DFT results

compound; symmetry; functional; minimum direct band gap in r2SCAN (starting point of the model) [eV]
rhombohedral Tl4HSCl3; R3m; r2SCAN meta-GGA; 2.07
monoclinic LiPSe2; Cc; r2SCAN meta-GGA; 1.27
monoclinic Hg2I2ClF; Cm; r2SCAN meta-GGA; 2.46
orthorhombic rubidium auride; Pnma; r2SCAN meta-GGA; 0.82